## Hf2GaTe in Cmcm
r2SCAN+rVV10 results
interband ε2 (0.5 eV): 17
interband ε2 (0.75 eV): 14
interband ε2 (1 eV): 20
interband ε2 (1.25 eV): 21
interband ε2 (1.5 eV): 22
interband ε2 (2 eV): 12

## Sc2Pt2CuZn in Ibam
r2SCAN results
interband ε2 (3 eV): 13
interband ε2 (5 eV): 8.6

## Ni4Cu3Sn in Pmma
r2SCAN results
interband ε2 (3 eV): 9.8
interband ε2 (5 eV): 8.6

## Ba2PtAu6Bi in C2/m
r2SCAN results
interband ε2 (0.5 eV): 56
interband ε2 (0.75 eV): 46
interband ε2 (1 eV): 31
interband ε2 (1.25 eV): 29
interband ε2 (1.5 eV): 25
interband ε2 (2 eV): 16

## BaSb2As in C2/m
r2SCAN+rVV10 results
interband ε2 (3 eV): 15
interband ε2 (5 eV): 8.7

## Pd2Pt3Sn2 in C2/m
r2SCAN results
interband ε2 (0.5 eV): 52
interband ε2 (0.75 eV): 33
interband ε2 (1 eV): 27
interband ε2 (1.25 eV): 24
interband ε2 (1.5 eV): 22
interband ε2 (2 eV): 19

## BaAgAs in P-6m2
r2SCAN+rVV10 results
interband ε2 (0.5 eV): 0.01
interband ε2 (0.75 eV): 1.4
interband ε2 (1 eV): 3.1
interband ε2 (1.25 eV): 3.5
interband ε2 (1.5 eV): 4.0
interband ε2 (2 eV): 11

## Ca2Pd3PtAs4 in P-4m2
r2SCAN results
interband ε2 (0.5 eV): 65
interband ε2 (0.75 eV): 55
interband ε2 (1 eV): 34
interband ε2 (1.25 eV): 30
interband ε2 (1.5 eV): 22
interband ε2 (2 eV): 9.0

## La2Ga2Sn in P4/mbm
r2SCAN results
interband ε2 (3 eV): 15
interband ε2 (5 eV): 7.4

## AuAlBi in P4/nmm
r2SCAN results
interband ε2 (3 eV): 15
interband ε2 (5 eV): 3.7

## La2FeCuN in P4/mmm
r2SCAN results
interband ε2 (0.5 eV): 42
interband ε2 (0.75 eV): 50
interband ε2 (1 eV): 28
interband ε2 (1.25 eV): 18
interband ε2 (1.5 eV): 16
interband ε2 (2 eV): 14

## Hf6CN in P-31c
r2SCAN results
interband ε2 (0.5 eV): 51
interband ε2 (0.75 eV): 43
interband ε2 (1 eV): 30
interband ε2 (1.25 eV): 21
interband ε2 (1.5 eV): 20
interband ε2 (2 eV): 18

## YPbSn in Cmcm
r2SCAN results
interband ε2 (3 eV): 12
interband ε2 (5 eV): 6.6

## LaYNi in P21/m
r2SCAN results
interband ε2 (0.5 eV): 73
interband ε2 (0.75 eV): 42
interband ε2 (1 eV): 28
interband ε2 (1.25 eV): 27
interband ε2 (1.5 eV): 27
interband ε2 (2 eV): 18

## Ba2In2Ga in C2/m
r2SCAN results
interband ε2 (0.5 eV): 29
interband ε2 (0.75 eV): 24
interband ε2 (1 eV): 21
interband ε2 (1.25 eV): 19
interband ε2 (1.5 eV): 19
interband ε2 (2 eV): 12

## Sc5Ru4Ir in P4/mmm
r2SCAN results
interband ε2 (3 eV): 12
interband ε2 (5 eV): 13

## YZrNbN3 in P21/m
r2SCAN results
interband ε2 (0.5 eV): 39
interband ε2 (0.75 eV): 19
interband ε2 (1 eV): 13
interband ε2 (1.25 eV): 11
interband ε2 (1.5 eV): 10
interband ε2 (2 eV): 7.8

## Y4AsTe2S in P2/m
r2SCAN+rVV10 results
interband ε2 (0.5 eV): 51
interband ε2 (0.75 eV): 21
interband ε2 (1 eV): 8.1
interband ε2 (1.25 eV): 4.7
interband ε2 (1.5 eV): 8.7
interband ε2 (2 eV): 7.1

## CaMg2Pt in Pnma
r2SCAN results
interband ε2 (0.5 eV): 77
interband ε2 (0.75 eV): 39
interband ε2 (1 eV): 46
interband ε2 (1.25 eV): 28
interband ε2 (1.5 eV): 19
interband ε2 (2 eV): 11

## V2AlB6 in P6/mmm
r2SCAN results
interband ε2 (0.5 eV): 41
interband ε2 (0.75 eV): 34
interband ε2 (1 eV): 30
interband ε2 (1.25 eV): 36
interband ε2 (1.5 eV): 27
interband ε2 (2 eV): 22

## Ti4CrPd3 in P4/mmm
r2SCAN results
interband ε2 (0.5 eV): 105
interband ε2 (0.75 eV): 70
interband ε2 (1 eV): 39
interband ε2 (1.25 eV): 31
interband ε2 (1.5 eV): 24
interband ε2 (2 eV): 18

## VW3Cr2 in P4/mmm
r2SCAN results
interband ε2 (0.5 eV): 31
interband ε2 (0.75 eV): 40
interband ε2 (1 eV): 48
interband ε2 (1.25 eV): 40
interband ε2 (1.5 eV): 31
interband ε2 (2 eV): 28

## AgGa2Se4 in P-42m
r2SCAN+rVV10 results
interband ε2 (0.5 eV): 4.1
interband ε2 (0.75 eV): 2.4
interband ε2 (1 eV): 1.5
interband ε2 (1.25 eV): 1.9
interband ε2 (1.5 eV): 2.0
interband ε2 (2 eV): 1.8

## LiZr5P6 in C2/m
r2SCAN results
interband ε2 (3 eV): 14
interband ε2 (5 eV): 9.9